Relaxed structures from a DFT study of a Ga vacancy near the interface of pseudomorphic Al0.5Ga0.5N on GaN(0001)

They can include metastable forms and reference structures, such as a clean host or a free molecule. Learned potentials proposed many of the starting structures, and made any amorphous part.

A periodic cell (Al40Ga119N160, charge -1, net moment 2 μB), relaxed in r2SCAN:
319
Lattice="12.7344 0 0 0 11.0283 0 0 0 25.6158" pbc="T T T"
N 0.002 1.839 0.731
N 3.183 1.823 0.663
N 6.361 1.832 0.715
N 9.543 1.837 0.686
N 1.58 4.6 0.663
N 4.767 4.589 0.714
N 7.953 4.597 0.672
N 11.139 4.594 0.729
N 3.177 7.348 0.715
N 6.366 7.347 0.672
N 9.548 7.353 0.73
N 12.727 7.351 0.682
N 1.591 10.107 0.729
N 4.771 10.099 0.683
N 7.955 10.109 0.731
N 11.137 10.109 0.685
Ga 4.761 0.913 1.343
Ga 11.136 0.92 1.347
Ga 6.352 3.682 1.335
Ga 9.536 3.676 1.347
Ga 1.583 6.422 1.342
Ga 4.773 6.415 1.331
Ga 7.947 6.427 1.342
Ga 6.356 9.178 1.347
Ga 12.727 9.186 1.346
Ga 1.604 0.925 1.365
Ga 7.954 0.924 1.359
Ga 0.011 3.683 1.364
Ga 3.167 3.665 1.37
Ga 11.145 6.434 1.356
Ga 3.185 9.183 1.359
Ga 9.553 9.194 1.357
N 3.061 3.603 3.233
N 6.547 3.573 3.234
N 4.777 6.646 3.233
N 1.586 0.898 3.312
N 4.767 0.903 3.298
N 7.958 0.915 3.311
N 11.136 0.92 3.303
N 9.546 3.68 3.304
N 12.716 3.683 3.312
N 1.576 6.43 3.297
N 7.963 6.437 3.302
N 11.138 6.435 3.309
N 3.175 9.184 3.311
N 6.369 9.191 3.305
N 9.552 9.193 3.31
N 12.724 9.182 3.303
Ga 0.007 1.844 3.931
Ga 9.545 1.843 3.942
Ga 3.192 1.873 3.934
Ga 1.631 4.582 3.935
Ga 11.141 4.596 3.943
Ga 12.731 7.346 3.944
Ga 9.553 7.355 3.943
Ga 1.583 10.106 3.942
Ga 4.767 10.102 3.943
Ga 7.959 10.109 3.944
Ga 11.143 10.113 3.942
Ga 6.337 1.82 3.959
Ga 7.961 4.618 3.969
Ga 3.15 7.335 3.963
Ga 6.392 7.35 3.971
N -0.001 1.839 5.894
N 3.184 1.836 5.896
N 6.368 1.834 5.904
N 9.551 1.84 5.899
N 1.59 4.598 5.896
N 7.97 4.6 5.91
N 11.143 4.596 5.902
N 0 7.352 5.901
N 3.179 7.356 5.906
N 6.376 7.362 5.91
N 9.551 7.354 5.901
N 1.589 10.108 5.901
N 4.775 10.11 5.901
N 7.961 10.112 5.901
N 11.143 10.111 5.899
N 4.794 4.609 6.026
Ga 1.598 0.926 6.522
Ga 4.769 0.927 6.53
Ga 7.956 0.924 6.532
Ga 11.146 0.923 6.526
Ga 0.011 3.679 6.523
Ga 3.226 3.701 6.481
Ga 6.34 3.696 6.511
Ga 9.552 3.678 6.534
Ga 1.596 6.425 6.531
Ga 4.778 6.403 6.513
Ga 7.957 6.433 6.542
Ga 11.143 6.433 6.532
Ga 0.001 9.19 6.53
Ga 3.183 9.188 6.532
Ga 6.365 9.194 6.535
Ga 9.55 9.192 6.532
N 1.589 0.918 8.489
N 4.776 0.92 8.491
N 7.963 0.917 8.493
N 11.143 0.92 8.487
N 3.172 3.67 8.49
N 6.388 3.666 8.507
N 9.556 3.677 8.492
N 12.733 3.677 8.489
N 1.591 6.435 8.492
N 7.961 6.436 8.498
N 11.142 6.435 8.493
N 4.776 6.458 8.509
N -0.001 9.19 8.49
N 3.181 9.196 8.494
N 6.37 9.197 8.493
N 9.552 9.19 8.493
Ga 0.001 1.84 9.115
Ga 3.183 1.847 9.111
Ga 6.368 1.841 9.121
Ga 9.553 1.84 9.117
Ga 1.599 4.592 9.112
Ga 4.776 4.596 9.073
Ga 7.96 4.593 9.121
Ga 11.145 4.594 9.12
Ga 0.004 7.352 9.118
Ga 3.185 7.354 9.121
Ga 6.365 7.357 9.122
Ga 9.55 7.352 9.123
Ga 1.59 10.112 9.118
Ga 4.776 10.114 9.117
Ga 7.959 10.111 9.122
Ga 11.145 10.112 9.117
N 3.185 1.837 11.077
N 6.365 1.833 11.087
N 9.553 1.84 11.078
N 12.731 1.838 11.081
N 1.591 4.598 11.078
N 4.774 4.595 11.067
N 7.966 4.599 11.084
N 11.141 4.595 11.084
N 0.001 7.355 11.078
N 3.177 7.354 11.088
N 6.373 7.357 11.084
N 9.55 7.353 11.085
N 1.588 10.109 11.082
N 4.777 10.11 11.079
N 7.958 10.109 11.085
N 11.145 10.112 11.077
Ga 1.594 0.922 11.702
Ga 4.772 0.918 11.714
Ga 7.96 0.921 11.706
Ga 11.141 0.919 11.714
Ga 0.003 3.678 11.703
Ga 3.186 3.678 11.703
Ga 6.364 3.68 11.694
Ga 9.55 3.676 11.716
Ga 1.589 6.432 11.714
Ga 4.776 6.43 11.694
Ga 7.958 6.433 11.717
Ga 11.144 6.434 11.705
Ga 3.184 9.192 11.705
Ga 6.365 9.19 11.717
Ga 9.552 9.192 11.706
Ga 12.732 9.19 11.714
N 1.622 0.938 13.661
N 4.743 0.901 13.686
N 7.991 0.938 13.663
N 11.111 0.901 13.685
N 0.031 3.694 13.661
N 3.152 3.659 13.68
N 6.398 3.695 13.657
N 9.52 3.658 13.687
N 1.559 6.416 13.686
N 7.928 6.416 13.688
N 4.806 6.452 13.657
N 11.174 6.452 13.662
N 3.214 9.21 13.662
N 6.336 9.174 13.687
N 9.582 9.209 13.662
N 12.702 9.173 13.685
Ga 0.001 1.839 14.273
Al 3.183 1.84 14.259
Ga 6.367 1.841 14.271
Al 9.551 1.838 14.263
Al 1.593 4.595 14.259
Ga 4.776 4.596 14.269
Al 7.958 4.595 14.26
Ga 11.144 4.596 14.274
Al 0 7.353 14.263
Ga 3.185 7.353 14.271
Al 6.366 7.352 14.26
Ga 9.552 7.353 14.275
Ga 1.592 10.111 14.274
Al 4.775 10.111 14.263
Ga 7.96 10.111 14.275
Al 11.142 10.11 14.263
N 3.149 1.819 16.157
N 9.517 1.819 16.16
N 0.028 1.855 16.234
N 6.396 1.855 16.233
N 1.558 4.576 16.157
N 4.804 4.612 16.232
N 7.925 4.576 16.158
N 11.171 4.612 16.235
N 6.333 7.333 16.158
N 12.7 7.333 16.159
N 3.212 7.369 16.233
N 9.579 7.37 16.236
N 1.62 10.127 16.234
N 4.741 10.09 16.159
N 7.988 10.126 16.235
N 11.108 10.09 16.16
Al 1.595 0.922 16.797
Ga 4.766 0.915 16.8
Al 7.962 0.922 16.797
Ga 11.134 0.914 16.803
Al 0.003 3.679 16.797
Ga 3.175 3.672 16.8
Al 6.37 3.679 16.796
Ga 9.541 3.672 16.802
Ga 1.583 6.428 16.8
Al 4.778 6.435 16.795
Ga 7.949 6.428 16.801
Al 11.146 6.436 16.798
Al 3.186 9.192 16.796
Ga 6.358 9.185 16.801
Al 9.554 9.193 16.799
Ga 12.725 9.186 16.803
N 1.624 0.939 18.69
N 7.993 0.939 18.691
N 0.033 3.696 18.69
N 6.401 3.696 18.69
N 4.809 6.453 18.689
N 11.175 6.453 18.691
N 3.216 9.21 18.69
N 9.584 9.21 18.692
N 4.741 0.9 18.76
N 11.108 0.899 18.762
N 3.149 3.657 18.759
N 9.517 3.657 18.761
N 1.557 6.414 18.76
N 7.925 6.414 18.761
N 6.334 9.171 18.761
N 12.7 9.171 18.762
Ga 0.005 1.842 19.333
Al 3.177 1.834 19.329
Ga 6.373 1.842 19.331
Al 9.545 1.835 19.332
Al 1.585 4.592 19.33
Ga 4.781 4.599 19.33
Al 7.953 4.592 19.331
Ga 11.148 4.599 19.333
Al 6.361 7.349 19.33
Al 12.727 7.349 19.331
Ga 3.189 7.356 19.331
Ga 9.557 7.356 19.333
Ga 1.597 10.113 19.332
Al 4.769 10.105 19.329
Ga 7.965 10.113 19.333
Al 11.136 10.106 19.334
N 3.145 1.815 21.219
N 9.513 1.816 21.223
N 1.552 4.573 21.219
N 7.922 4.573 21.221
N 6.329 7.331 21.221
N 12.695 7.332 21.221
N 4.737 10.086 21.219
N 11.104 10.088 21.224
N 0.028 1.855 21.291
N 6.397 1.854 21.29
N 4.804 4.612 21.289
N 11.171 4.613 21.292
N 3.212 7.37 21.29
N 9.58 7.37 21.293
N 1.62 10.126 21.291
N 7.988 10.126 21.293
Al 1.593 0.92 21.865
Ga 4.763 0.911 21.862
Al 7.962 0.92 21.866
Ga 11.131 0.913 21.869
Al 0.001 3.677 21.865
Ga 3.171 3.669 21.861
Al 6.369 3.677 21.863
Ga 9.54 3.67 21.866
Ga 1.579 6.427 21.862
Al 4.777 6.435 21.863
Ga 7.948 6.427 21.863
Al 11.145 6.435 21.867
Al 3.185 9.192 21.865
Ga 6.355 9.184 21.865
Al 9.553 9.192 21.869
Ga 12.723 9.184 21.868
N 1.622 0.937 23.755
N 4.738 0.893 23.813
N 7.994 0.937 23.758
N 11.105 0.899 23.825
N 0.031 3.694 23.755
N 3.144 3.653 23.812
N 6.4 3.694 23.753
N 9.514 3.654 23.82
N 1.552 6.413 23.813
N 7.923 6.413 23.816
N 4.808 6.453 23.753
N 11.175 6.452 23.759
N 3.216 9.211 23.756
N 6.33 9.169 23.82
N 9.584 9.21 23.761
N 12.696 9.169 23.823
Ga 0.005 1.841 24.4
Al 3.178 1.832 24.398
Ga 6.367 1.836 24.389
Al 9.544 1.836 24.406
Al 1.584 4.593 24.398
Ga 4.773 4.594 24.386
Al 7.953 4.593 24.397
Ga 11.146 4.596 24.399
Al 6.362 7.348 24.397
Al 12.728 7.349 24.404
Ga 3.182 7.354 24.388
Ga 9.553 7.354 24.397
Ga 1.595 10.112 24.399
Al 4.769 10.104 24.404
Ga 7.96 10.111 24.398
Al 11.137 10.107 24.406

A periodic cell (Al40Ga119N160, charge +2, net moment 1 μB), relaxed in r2SCAN:
319
Lattice="12.7344 0 0 0 11.0283 0 0 0 25.6158" pbc="T T T"
N 0.011 1.821 0.725
N 3.189 1.776 0.665
N 6.377 1.8 0.705
N 9.551 1.813 0.677
N 1.583 4.59 0.676
N 4.815 4.553 0.728
N 7.972 4.574 0.668
N 11.159 4.577 0.725
N 0.001 7.335 0.681
N 6.327 7.284 0.741
N 9.551 7.332 0.728
N 1.604 10.08 0.73
N 4.78 10.071 0.686
N 7.955 10.069 0.731
N 11.141 10.093 0.679
N 3.217 7.303 0.782
Ga 3.197 3.642 0.861
Ga 1.588 0.889 1.322
Ga 4.806 0.877 1.307
Ga 7.969 0.888 1.346
Ga 11.134 0.899 1.328
Ga 0.002 3.654 1.331
Ga 9.549 3.651 1.329
Ga 1.583 6.435 1.325
Ga 7.961 6.394 1.341
Ga 11.144 6.418 1.338
Ga 6.365 9.137 1.343
Ga 3.202 9.165 1.347
Ga 9.557 9.17 1.346
Ga 12.722 9.175 1.32
Ga 6.418 3.626 1.399
Ga 4.773 6.329 1.439
N 1.606 0.925 3.288
N 4.806 0.882 3.272
N 7.976 0.858 3.299
N 11.162 0.921 3.29
N 6.495 3.597 3.263
N 0.066 3.674 3.295
N 9.601 3.658 3.285
N 7.968 6.411 3.299
N 11.153 6.426 3.299
N 1.581 6.469 3.291
N 6.356 9.101 3.309
N 3.197 9.176 3.311
N 9.565 9.171 3.303
N 12.728 9.202 3.286
N 4.715 6.224 3.57
Ga -0.001 1.836 3.947
Ga 9.547 1.826 3.92
Ga 6.404 1.861 3.905
Ga 7.958 4.559 3.902
Ga 11.13 4.595 3.936
Ga 9.55 7.34 3.936
Ga 12.69 7.392 3.945
Ga 4.815 10.05 3.95
Ga 1.578 10.074 3.938
Ga 7.963 10.07 3.934
Ga 11.13 10.119 3.937
Ga 3.227 1.51 4.031
Ga 1.404 4.768 4.045
Ga 6.4 7.27 4.005
Ga 3.142 7.374 3.997
N 4.344 4.97 4.216
N 4.683 4.804 5.615
N 3.192 1.884 5.872
N 6.358 1.869 5.865
N 9.55 1.859 5.877
N 12.731 1.864 5.889
N 1.568 4.639 5.91
N 7.972 4.633 5.866
N 11.147 4.616 5.886
N 3.15 7.42 5.924
N 6.385 7.394 5.93
N 9.555 7.372 5.89
N 12.729 7.382 5.892
N 4.775 10.141 5.894
N 7.96 10.133 5.888
N 11.141 10.131 5.888
N 1.587 10.153 5.885
Ga 6.372 3.726 6.397
Ga 4.81 0.946 6.546
Ga 7.961 0.947 6.519
Ga 11.129 0.937 6.532
Ga 3.185 3.741 6.466
Ga 9.545 3.693 6.521
Ga 7.975 6.454 6.544
Ga 11.136 6.455 6.54
Ga 4.768 6.554 6.542
Ga 9.549 9.21 6.535
Ga 12.724 9.223 6.542
Ga 1.564 0.951 6.552
Ga 12.703 3.685 6.559
Ga 1.577 6.498 6.577
Ga 6.382 9.232 6.55
Ga 3.174 9.253 6.558
N 3.193 3.716 8.41
N 6.333 3.724 8.382
N 4.769 0.948 8.474
N 7.952 0.95 8.47
N 11.14 0.943 8.478
N 1.591 0.951 8.483
N 9.545 3.7 8.47
N 12.731 3.699 8.491
N 1.585 6.462 8.5
N 4.767 6.465 8.47
N 7.959 6.46 8.484
N 11.14 6.457 8.486
N 0 9.217 8.485
N 3.179 9.226 8.496
N 6.362 9.222 8.49
N 9.547 9.215 8.485
Ga 3.186 1.877 9.109
Ga 6.363 1.885 9.092
Ga 9.547 1.863 9.119
Ga 12.724 1.859 9.136
Ga 1.594 4.619 9.116
Ga 4.773 4.626 9.108
Ga 7.943 4.617 9.092
Ga 11.13 4.62 9.132
Ga 3.178 7.385 9.138
Ga 6.372 7.381 9.124
Ga 9.547 7.377 9.132
Ga 12.723 7.381 9.139
Ga 1.585 10.137 9.14
Ga 4.776 10.14 9.136
Ga 7.957 10.14 9.128
Ga 11.138 10.134 9.128
N 6.361 1.866 11.048
N 7.95 4.61 11.046
N 3.183 1.867 11.054
N 9.55 1.857 11.066
N 12.729 1.854 11.079
N 1.596 4.612 11.06
N 4.769 4.614 11.055
N 11.136 4.612 11.078
N -0.001 7.373 11.08
N 3.18 7.372 11.08
N 6.364 7.372 11.068
N 9.545 7.369 11.08
N 1.587 10.13 11.083
N 4.775 10.135 11.076
N 7.954 10.129 11.076
N 11.142 10.129 11.073
Ga 1.593 0.943 11.713
Ga 4.774 0.945 11.713
Ga 7.954 0.943 11.702
Ga 11.136 0.935 11.724
Ga -0.001 3.695 11.71
Ga 3.182 3.696 11.721
Ga 6.364 3.697 11.704
Ga 9.54 3.692 11.714
Ga 1.588 6.449 11.723
Ga 7.953 6.445 11.714
Ga 4.775 6.452 11.71
Ga 11.139 6.451 11.717
Ga 3.183 9.213 11.718
Ga 6.364 9.209 11.723
Ga 9.548 9.21 11.713
Ga 12.729 9.209 11.729
N 4.743 0.915 13.675
N 11.11 0.912 13.684
N 1.625 0.951 13.659
N 7.986 0.951 13.652
N 0.032 3.706 13.658
N 3.153 3.67 13.68
N 6.395 3.706 13.652
N 9.516 3.67 13.677
N 1.56 6.424 13.682
N 7.925 6.423 13.676
N 4.805 6.46 13.656
N 11.173 6.462 13.662
N 3.214 9.22 13.663
N 6.334 9.182 13.682
N 9.581 9.22 13.66
N 12.703 9.184 13.688
Ga 0.001 1.85 14.281
Al 3.185 1.849 14.27
Al 9.548 1.849 14.264
Ga 6.367 1.851 14.279
Al 1.591 4.605 14.27
Ga 4.776 4.606 14.282
Al 7.957 4.605 14.266
Ga 11.142 4.605 14.279
Al 0 7.361 14.27
Ga 3.184 7.362 14.282
Al 6.366 7.361 14.266
Ga 9.549 7.362 14.279
Ga 1.592 10.122 14.283
Al 4.775 10.121 14.266
Ga 7.959 10.122 14.278
Al 11.141 10.119 14.27
N 3.152 1.823 16.165
N 9.517 1.822 16.159
N 0.031 1.858 16.239
N 6.396 1.859 16.237
N 1.56 4.578 16.165
N 4.805 4.614 16.239
N 7.924 4.578 16.16
N 11.173 4.614 16.237
N 6.333 7.335 16.161
N 12.703 7.335 16.165
N 3.214 7.371 16.239
N 9.58 7.371 16.236
N 1.622 10.13 16.24
N 4.743 10.095 16.161
N 7.988 10.129 16.235
N 11.11 10.093 16.163
Al 1.597 0.924 16.805
Ga 4.768 0.916 16.809
Al 7.963 0.923 16.8
Ga 11.134 0.917 16.804
Al 0.005 3.681 16.804
Ga 3.176 3.674 16.811
Al 6.372 3.681 16.803
Ga 9.542 3.673 16.804
Ga 1.584 6.43 16.809
Al 4.781 6.437 16.803
Ga 7.951 6.431 16.804
Al 11.146 6.438 16.801
Al 3.189 9.195 16.802
Ga 6.359 9.188 16.804
Al 9.554 9.194 16.801
Ga 12.726 9.188 16.807
N 1.63 0.934 18.704
N 7.995 0.933 18.695
N 0.039 3.693 18.703
N 6.402 3.692 18.701
N 4.812 6.446 18.702
N 11.178 6.449 18.698
N 3.221 9.204 18.698
N 9.586 9.205 18.697
N 4.744 0.894 18.774
N 11.112 0.895 18.766
N 3.154 3.652 18.777
N 9.52 3.652 18.765
N 1.562 6.408 18.774
N 7.928 6.41 18.765
N 6.336 9.165 18.766
N 12.704 9.166 18.769
Ga 0.007 1.836 19.329
Al 3.182 1.829 19.338
Ga 6.379 1.834 19.328
Al 9.548 1.829 19.329
Al 1.59 4.587 19.339
Ga 4.785 4.593 19.336
Al 7.958 4.589 19.33
Ga 11.149 4.595 19.329
Al 6.366 7.343 19.331
Al 12.73 7.344 19.332
Ga 3.193 7.351 19.331
Ga 9.558 7.351 19.332
Ga 1.602 10.104 19.331
Al 4.774 10.096 19.333
Ga 7.967 10.106 19.331
Al 11.138 10.1 19.33
N 3.152 1.807 21.246
N 9.517 1.804 21.225
N 1.564 4.563 21.248
N 7.929 4.565 21.227
N 6.335 7.317 21.228
N 12.701 7.319 21.231
N 4.744 10.068 21.233
N 11.108 10.076 21.228
N 0.033 1.842 21.297
N 6.404 1.84 21.296
N 4.809 4.598 21.315
N 11.176 4.602 21.296
N 3.219 7.357 21.302
N 9.582 7.356 21.3
N 1.628 10.11 21.301
N 7.99 10.11 21.299
Ga 4.781 0.891 21.848
Al 1.591 0.901 21.852
Al 7.97 0.903 21.858
Ga 11.133 0.9 21.855
Al -0.001 3.662 21.853
Ga 3.181 3.658 21.863
Al 6.385 3.66 21.851
Ga 9.546 3.657 21.854
Ga 1.587 6.427 21.856
Al 4.785 6.428 21.858
Ga 7.951 6.417 21.865
Al 11.146 6.422 21.86
Al 3.192 9.175 21.867
Ga 6.365 9.164 21.867
Al 9.556 9.178 21.861
Ga 12.725 9.174 21.856
N 1.622 0.908 23.757
N 4.754 0.862 23.816
N 8.002 0.913 23.757
N 11.112 0.882 23.822
N 9.524 3.635 23.819
N 0.032 3.676 23.757
N 6.423 3.669 23.751
N 1.564 6.41 23.834
N 4.816 6.439 23.765
N 7.921 6.396 23.835
N 11.18 6.436 23.762
N 6.339 9.134 23.84
N 3.224 9.179 23.777
N 9.589 9.192 23.762
N 12.699 9.154 23.826
N 3.158 3.634 23.889
Al 3.189 1.766 24.338
Al 1.559 4.597 24.347
Ga 4.841 4.597 24.342
Ga 0 1.819 24.373
Ga 6.387 1.812 24.376
Al 9.55 1.816 24.39
Al 7.972 4.574 24.394
Ga 11.141 4.582 24.379
Ga 3.205 7.329 24.408
Al 6.364 7.321 24.424
Ga 9.554 7.338 24.385
Al 12.726 7.339 24.389
Ga 1.596 10.079 24.379
Al 4.785 10.073 24.395
Ga 7.968 10.087 24.388
Al 11.137 10.091 24.389

A periodic cell (Al40Ga119N160, charge +2, net moment 1 μB), relaxed in r2SCAN:
319
Lattice="12.7344 0 0 0 11.0283 0 0 0 25.6158" pbc="T T T"
N 0.003 1.84 0.725
N 3.184 1.829 0.669
N 6.366 1.832 0.715
N 9.547 1.838 0.68
N 1.584 4.599 0.667
N 4.776 4.595 0.732
N 7.96 4.598 0.669
N 11.143 4.597 0.723
N 3.178 7.354 0.712
N 6.372 7.351 0.668
N 9.552 7.354 0.724
N 12.731 7.352 0.678
N 1.593 10.11 0.723
N 4.774 10.104 0.68
N 7.961 10.11 0.724
N 11.14 10.11 0.679
Ga 1.597 0.921 1.336
Ga 4.771 0.911 1.323
Ga 7.965 0.921 1.337
Ga 11.138 0.917 1.327
Ga 0.004 3.68 1.335
Ga 3.175 3.671 1.283
Ga 6.373 3.678 1.3
Ga 9.546 3.674 1.323
Ga 1.584 6.431 1.321
Ga 4.78 6.437 1.297
Ga 7.957 6.431 1.322
Ga 11.148 6.437 1.338
Ga 3.187 9.191 1.335
Ga 6.365 9.185 1.324
Ga 9.559 9.194 1.338
Ga 12.728 9.188 1.325
N 2.977 3.558 3.216
N 6.566 3.563 3.229
N 4.776 6.662 3.224
N 1.589 0.916 3.299
N 4.773 0.904 3.293
N 7.965 0.914 3.299
N 11.14 0.921 3.293
N 9.555 3.675 3.291
N 12.727 3.678 3.298
N 1.578 6.437 3.291
N 7.967 6.436 3.293
N 11.143 6.436 3.299
N 3.178 9.195 3.299
N 6.37 9.191 3.292
N 9.556 9.193 3.299
N 12.728 9.191 3.291
Ga 9.553 1.839 3.933
Ga 12.729 1.838 3.929
Ga 11.139 4.601 3.932
Ga 9.559 7.359 3.932
Ga 12.722 7.361 3.935
Ga 1.579 10.106 3.932
Ga 4.775 10.095 3.935
Ga 7.967 10.105 3.933
Ga 11.142 10.114 3.933
Ga 3.194 1.791 3.956
Ga 6.356 1.791 3.953
Ga 1.554 4.626 3.955
Ga 7.995 4.625 3.956
Ga 3.135 7.363 3.951
Ga 6.413 7.363 3.956
N -0.001 1.839 5.887
N 3.184 1.826 5.897
N 6.368 1.825 5.895
N 9.551 1.839 5.89
N 1.584 4.6 5.896
N 7.968 4.599 5.897
N 11.142 4.597 5.888
N -0.001 7.352 5.891
N 3.174 7.356 5.894
N 6.376 7.356 5.897
N 9.55 7.351 5.889
N 1.588 10.107 5.888
N 4.776 10.107 5.892
N 7.962 10.106 5.888
N 11.143 10.109 5.889
N 4.777 4.591 6.136
Ga 1.582 0.911 6.534
Ga 4.777 0.911 6.544
Ga 7.97 0.91 6.534
Ga 11.144 0.917 6.529
Ga 3.139 3.649 6.536
Ga 6.414 3.647 6.537
Ga 9.562 3.672 6.535
Ga 12.725 3.672 6.534
Ga 1.586 6.436 6.543
Ga 7.967 6.435 6.544
Ga 11.143 6.434 6.533
Ga 4.775 6.483 6.535
Ga 3.179 9.198 6.535
Ga 6.373 9.198 6.535
Ga 9.555 9.188 6.532
Ga 12.732 9.189 6.531
N 1.588 0.917 8.484
N 4.774 0.917 8.488
N 7.959 0.917 8.485
N 11.141 0.919 8.48
N 3.175 3.671 8.488
N 6.372 3.67 8.492
N 9.551 3.675 8.483
N 12.731 3.676 8.484
N 1.588 6.433 8.488
N 4.773 6.44 8.49
N 7.959 6.433 8.489
N 11.14 6.432 8.485
N 3.18 9.191 8.485
N 6.366 9.191 8.483
N 9.549 9.189 8.484
N 12.732 9.19 8.482
Ga 3.18 1.831 9.131
Ga 6.365 1.829 9.134
Ga 9.551 1.837 9.127
Ga 12.728 1.836 9.129
Ga 1.583 4.597 9.131
Ga 4.771 4.593 9.124
Ga 7.964 4.596 9.132
Ga 11.138 4.595 9.13
Ga 3.174 7.355 9.133
Ga 6.37 7.356 9.131
Ga 9.55 7.352 9.131
Ga 12.729 7.354 9.128
Ga 1.585 10.107 9.13
Ga 4.773 10.106 9.13
Ga 7.957 10.107 9.13
Ga 11.14 10.11 9.125
N 3.184 1.838 11.075
N 6.363 1.835 11.081
N 9.551 1.839 11.073
N 12.73 1.836 11.078
N 1.591 4.596 11.075
N 4.771 4.593 11.074
N 7.96 4.596 11.075
N 11.138 4.594 11.079
N 0 7.353 11.074
N 3.179 7.351 11.08
N 6.368 7.353 11.075
N 9.547 7.351 11.08
N 1.587 10.107 11.079
N 4.776 10.109 11.075
N 7.955 10.107 11.079
N 11.143 10.111 11.072
Ga 1.591 0.919 11.717
Ga 4.773 0.916 11.729
Ga 7.961 0.919 11.717
Ga 11.14 0.917 11.727
Ga 0 3.676 11.717
Ga 3.181 3.675 11.727
Ga 6.367 3.676 11.716
Ga 9.549 3.674 11.728
Ga 1.588 6.432 11.728
Ga 4.776 6.433 11.716
Ga 7.957 6.432 11.729
Ga 11.143 6.434 11.717
Ga 3.184 9.191 11.718
Ga 6.365 9.189 11.729
Ga 9.552 9.191 11.717
Ga 12.731 9.189 11.727
N 1.622 0.937 13.661
N 4.743 0.901 13.685
N 7.989 0.937 13.662
N 11.11 0.901 13.684
N 0.03 3.694 13.661
N 3.151 3.658 13.684
N 6.396 3.694 13.661
N 9.518 3.658 13.685
N 1.559 6.415 13.685
N 7.926 6.415 13.685
N 4.805 6.451 13.661
N 11.172 6.451 13.662
N 3.213 9.208 13.662
N 6.334 9.172 13.685
N 9.581 9.209 13.661
N 12.701 9.172 13.684
Ga -0.001 1.838 14.286
Al 3.182 1.838 14.273
Ga 6.367 1.839 14.286
Al 9.549 1.838 14.273
Al 1.59 4.595 14.273
Ga 4.775 4.595 14.286
Al 7.957 4.595 14.273
Ga 11.142 4.596 14.286
Ga 3.183 7.352 14.286
Al 6.365 7.352 14.273
Ga 9.55 7.353 14.286
Al 12.733 7.352 14.273
Ga 1.591 10.11 14.286
Al 4.774 10.109 14.273
Ga 7.958 10.11 14.286
Al 11.141 10.109 14.272
N 3.149 1.819 16.163
N 9.516 1.819 16.163
N 0.028 1.855 16.238
N 6.395 1.855 16.238
N 1.558 4.576 16.163
N 4.803 4.612 16.239
N 7.924 4.576 16.164
N 11.171 4.612 16.238
N 6.333 7.332 16.164
N 12.7 7.333 16.163
N 3.212 7.369 16.238
N 9.579 7.369 16.238
N 1.62 10.126 16.238
N 4.741 10.09 16.164
N 7.987 10.126 16.238
N 11.108 10.09 16.163
Al 1.595 0.921 16.805
Ga 4.766 0.914 16.81
Al 7.962 0.921 16.805
Ga 11.133 0.914 16.809
Al 0.003 3.678 16.805
Ga 3.174 3.671 16.81
Al 6.37 3.678 16.806
Ga 9.541 3.671 16.81
Ga 1.582 6.428 16.81
Al 4.779 6.435 16.806
Ga 7.949 6.428 16.81
Al 11.146 6.435 16.805
Al 3.187 9.192 16.805
Ga 6.358 9.185 16.81
Al 9.554 9.193 16.805
Ga 12.725 9.185 16.809
N 1.625 0.939 18.698
N 7.992 0.939 18.698
N 0.033 3.696 18.698
N 6.4 3.696 18.699
N 4.809 6.452 18.699
N 11.176 6.453 18.697
N 3.217 9.21 18.697
N 9.585 9.21 18.698
N 4.742 0.9 18.768
N 11.109 0.9 18.767
N 3.15 3.657 18.768
N 9.518 3.657 18.767
N 1.558 6.414 18.768
N 7.926 6.414 18.768
N 6.334 9.171 18.767
N 12.701 9.171 18.767
Ga 0.006 1.841 19.333
Al 3.178 1.835 19.333
Ga 6.374 1.841 19.333
Al 9.546 1.835 19.333
Al 1.586 4.592 19.333
Ga 4.781 4.599 19.334
Al 7.954 4.592 19.333
Ga 11.148 4.599 19.333
Al 6.362 7.349 19.333
Al 12.728 7.35 19.332
Ga 3.19 7.356 19.333
Ga 9.557 7.356 19.333
Ga 1.597 10.113 19.333
Al 4.77 10.106 19.332
Ga 7.965 10.113 19.333
Al 11.137 10.106 19.333
N 3.147 1.817 21.228
N 9.515 1.817 21.227
N 1.555 4.574 21.228
N 7.923 4.573 21.228
N 6.331 7.331 21.228
N 12.697 7.332 21.226
N 4.739 10.088 21.226
N 11.106 10.088 21.228
N 0.029 1.855 21.297
N 6.398 1.855 21.298
N 4.806 4.612 21.3
N 11.173 4.613 21.297
N 3.214 7.37 21.298
N 9.582 7.37 21.297
N 1.622 10.126 21.297
N 7.99 10.126 21.297
Al 1.593 0.92 21.858
Ga 4.766 0.912 21.854
Al 7.964 0.92 21.859
Ga 11.133 0.913 21.859
Al 0.002 3.677 21.858
Ga 3.173 3.67 21.856
Al 6.371 3.677 21.858
Ga 9.543 3.67 21.856
Ga 1.58 6.429 21.854
Al 4.779 6.436 21.858
Ga 7.951 6.428 21.854
Al 11.146 6.435 21.859
Al 3.186 9.193 21.858
Ga 6.358 9.186 21.856
Al 9.555 9.192 21.86
Ga 12.725 9.185 21.858
N 1.624 0.938 23.758
N 4.74 0.895 23.819
N 7.995 0.938 23.759
N 11.107 0.899 23.824
N 0.032 3.695 23.758
N 3.148 3.655 23.826
N 6.402 3.696 23.762
N 9.517 3.655 23.822
N 1.553 6.414 23.818
N 7.926 6.414 23.819
N 4.809 6.453 23.762
N 11.177 6.453 23.76
N 3.218 9.212 23.758
N 6.333 9.171 23.821
N 9.586 9.211 23.76
N 12.698 9.17 23.823
Ga 0.003 1.84 24.379
Al 3.18 1.83 24.379
Ga 6.371 1.833 24.37
Al 9.548 1.836 24.388
Al 1.583 4.596 24.379
Ga 4.778 4.596 24.363
Al 7.96 4.595 24.38
Ga 11.145 4.597 24.378
Ga 3.181 7.357 24.369
Al 6.369 7.352 24.379
Ga 9.555 7.355 24.378
Al 12.729 7.352 24.387
Ga 1.593 10.111 24.378
Al 4.772 10.105 24.387
Ga 7.964 10.11 24.378
Al 11.139 10.108 24.389
